Simulation summary

Task: estimate the DFT (PBEsol) result for a two-dimensional (2D) nanosheet of gallium telluride (+3% equibiaxial in-plane strain).
Answer: mean distance to the nearest neighbour 2.566 Å, height between the outermost atoms 4.863 Å, shortest distance from Te to its first shell of neighbours 2.699 Å and longest distance from Te to its first shell of neighbours 2.699 Å

Task: estimate the PBE+D3(BJ) result for Sb4OSe4Te (space group Cm) (-1.5% biaxial strain in the (100) plane, other dimensions held).
Answer: mean distance to the nearest neighbour 2.633 Å, shortest distance from Te to its first shell of neighbours 2.929 Å and longest distance from Te to its first shell of neighbours 3.401 Å

Task: estimate the PBE+D3(BJ) result for Hf$_{2}$S$_{6}$V (space group C2/m, #12) (+3.6% biaxial strain parallel to (010), zero out-of-plane strain).
Answer: mean distance to the nearest neighbour 2.465 Å, shortest distance from V to its first shell of neighbours 2.411 Å and longest distance from V to its first shell of neighbours 2.430 Å

Task: estimate the DFT (PBE) result for Y2ScInN4 (space group Pmmm) (+4.5% shear strain between [100] and [010]).
Answer: mean distance to the nearest neighbour 2.356 Å, shortest distance from In to its first shell of neighbours 2.378 Å and longest distance from In to its first shell of neighbours 2.472 Å

Task: estimate the DFT (PBE) result for N$_{5}$Nb$_{2}$Ti$_{3}$ (space group R$\bar{3}$m, #166) (-3.6% biaxial strain parallel to (10$\bar{1}$0), zero out-of-plane strain).
Answer: mean distance to the nearest neighbour 2.084 Å, shortest distance from Nb to its first shell of neighbours 2.140 Å and longest distance from Nb to its first shell of neighbours 2.171 Å

Q: What does r2SCAN meta-GGA give for TiWRuAl2 (space group I4mm) (+2% uniaxial strain along [100], other dimensions held)?
A: The mean distance to the nearest neighbour is 2.650 Å, the shortest distance from W to its first shell of neighbours is 2.685 Å and the longest distance from W to its first shell of neighbours is 3.197 Å.

Q: What does DFT (PBE) give for scheelite-type zirconium silicate (+1% biaxial strain parallel to (001), zero out-of-plane strain)?
A: The mean distance to the nearest neighbour is 1.758 Å, the shortest distance from O to its first shell of neighbours is 1.675 Å and the longest distance from O to its first shell of neighbours is 1.675 Å.

Q: What does DFT (PBEsol) give for Cr$_{3}$N$_{7}$Zr$_{4}$ (space group C2/m, #12) (-3% uniaxial deformation along [100], cell otherwise fixed)?
A: The mean distance to the nearest neighbour is 2.074 Å, the shortest distance from Zr to its first shell of neighbours is 2.151 Å and the longest distance from Zr to its first shell of neighbours is 2.275 Å.

Q: What does DFT (PBE) give for BNbO4 (space group I41/amd) (+4.5% shear strain between [110] and [001])?
A: The mean distance to the nearest neighbour is 1.571 Å, the shortest distance from B to its first shell of neighbours is 1.467 Å and the longest distance from B to its first shell of neighbours is 1.488 Å.

Task: estimate the DFT (PBEsol) result for Ge$_{3}$N$_{8}$SiSn$_{2}$ (space group Cm, #8) (+2.4% uniaxial deformation along [001], cell otherwise fixed).
Answer: mean distance to the nearest neighbour 1.958 Å, shortest distance from N to its first shell of neighbours 1.910 Å and longest distance from N to its first shell of neighbours 2.160 Å

Q: What does r2SCAN meta-GGA give for a two-dimensional (2D) nanosheet of Ga$_{5}$InTe$_{6}$ (+1.2% equibiaxial in-plane strain)?
A: The mean distance to the nearest neighbour is 2.591 Å, the height between the outermost atoms is 5.487 Å, the shortest distance from In to its first shell of neighbours is 2.591 Å and the longest distance from In to its first shell of neighbours is 2.842 Å.

Task: estimate the DFT (PBE) result for a two-dimensional (2D) nanosheet of chromium triiodide.
Answer: mean distance to the nearest neighbour 2.738 Å, height between the outermost atoms 3.127 Å, lattice constant a 7.006 Å and mean distance from the I site to its 2 nearest neighbours 2.738 Å

Q: What does r2SCAN meta-GGA give for IrNiRu$_{2}$Si$_{8}$ (space group P2/m, #10) (+1% biaxial strain parallel to (001), zero out-of-plane strain)?
A: The mean distance to the nearest neighbour is 2.391 Å, the shortest distance from Si to its first shell of neighbours is 2.345 Å and the longest distance from Si to its first shell of neighbours is 2.974 Å.

Task: estimate the r2SCAN meta-GGA result for Ge$_{2}$Si$_{2}$TiV (space group C2, #5) (sheared by +3.6% between the [010] and [100] axes).
Answer: mean distance to the nearest neighbour 2.527 Å, shortest distance from Si to its first shell of neighbours 2.496 Å and longest distance from Si to its first shell of neighbours 3.287 Å

Task: estimate the DFT (PBEsol) result for AlAs$_{3}$In$_{2}$ (space group P3m1, #156) (fixed In$_{2}$AlSb$_{3}$ cell).
Answer: mean distance to the nearest neighbour 2.722 Å and mean distance from the As site to its 4 nearest neighbours 2.771 Å

Q: What does DFT (PBEsol) give for a two-dimensional (2D) nanosheet of Al$_{2}$GaIn$_{3}$Se$_{6}$ (+0.75% equibiaxial in-plane strain)?
A: The mean distance to the nearest neighbour is 2.550 Å, the height between the outermost atoms is 5.093 Å, the shortest distance from Ga to its first shell of neighbours is 2.538 Å and the longest distance from Ga to its first shell of neighbours is 2.625 Å.

Task: estimate the DFT (PBE) result for SnGeSi14 (space group P-42m) (+1.6% biaxial strain in the (001) plane, other dimensions held).
Answer: mean distance to the nearest neighbour 2.417 Å, shortest distance from Si to its first shell of neighbours 2.396 Å and longest distance from Si to its first shell of neighbours 2.573 Å

Task: estimate the DFT (PBEsol) result for Li2CuSb (space group F-43m) (+2% biaxial strain in the (001) plane, other dimensions held).
Answer: mean distance to the nearest neighbour 2.744 Å, shortest distance from Li to its first shell of neighbours 2.744 Å and longest distance from Li to its first shell of neighbours 2.744 Å

Q: What does DFT-LDA give for MgZn2S3 (space group Cc) (+5.4% shear strain between [001] and [010])?
A: The mean distance to the nearest neighbour is 2.313 Å, the shortest distance from Zn to its first shell of neighbours is 2.290 Å and the longest distance from Zn to its first shell of neighbours is 2.320 Å.

Q: What does DFT (PBE) give for Al$_{3}$GaN$_{4}$ (space group P3m1, #156) (sheared by +4.5% between the [1$\bar{1}$00] and [0001] axes)?
A: The mean distance to the nearest neighbour is 1.909 Å, the shortest distance from N to its first shell of neighbours is 1.900 Å and the longest distance from N to its first shell of neighbours is 1.989 Å.

Task: estimate the DFT (PBEsol) result for silver tetrafluoroborate (space group Cmcm, #63) (fixed NaBF$_{4}$ cell).
Answer: mean distance to the nearest neighbour 1.569 Å and mean distance from the Ag site to its 8 nearest neighbours 2.479 Å

Task: estimate the DFT (PBEsol) result for SbAlP2 (space group P-4m2) (on the lattice of GaAlP2).
Answer: mean distance to the nearest neighbour 2.305 Å and mean distance from the Sb site to its 4 nearest neighbours 2.498 Å

Task: estimate the DFT (PBE) result for O$_{6}$PbSrTi$_{2}$ (space group Imm2, #44) (+3% uniaxial deformation along [001], cell otherwise fixed).
Answer: mean distance to the nearest neighbour 2.001 Å, shortest distance from Pb to its first shell of neighbours 2.473 Å and longest distance from Pb to its first shell of neighbours 3.416 Å

Task: estimate the DFT (PBEsol) result for Mn$_{2}$NiSi (space group F$\bar{4}$3m, #216) (fixed Mn$_{2}$RuSi cell).
Answer: mean distance to the nearest neighbour 2.481 Å and mean distance from the Ni site to its 8 nearest neighbours 2.481 Å